DFT results

* bilayer of α-In2Se3-type Ga2S3 (fourfold side down) sliding from AbBcA BcCaB to AbBcA CaAbC stacking, bottom-up stacking notation, uppercase anions: r2SCAN+rVV10 (remark: not checked against measurements) magnitude of the electrostatic potential step across a lone α-In2Se3-type Ga2S3 layer on this lattice 1.596 V, change in the electrostatic potential step (vacuum above minus below) -17.7 mV, switchable 2D polarization (half the magnitude of the change in the vertical dipole per area) 0.078 pC/m, interlayer binding energy (in AbBcA BcCaB stacking) 16.38 meV/Å²